- gaseous PbH, name: lead monohydride: ωB97M-V//ωB97X-D3(BJ) Pb 6p AO contribution to the ionized MO (vertical ionization) 97 %, rms radius of the orbital vacated by ionization without geometry relaxation 1.9 Å